Computed values

At the a mean-field microkinetic model on rev-vdW-DF2 (worse than guessing on published processes) level, thermal ALD of Mo on Mo(110) using CpMo(CO)2(NO) followed by H$_2$ (doses: 10 Pa for 2 s then 100 Pa for 10 s, with 5 s purges) (remark: this model missed its lab check; the model has no sink for the precursor's carbon, so any that stays limits growth; no growth of Mo, with solid C favoured; that may be false, as this functional puts deposition too far uphill) shows a net Mo GPC at 100 °C of 0.00 atoms/nm², a net Mo GPC at 200 °C of 0.00 atoms/nm² and a net Mo GPC at 300 °C of 0.00 atoms/nm².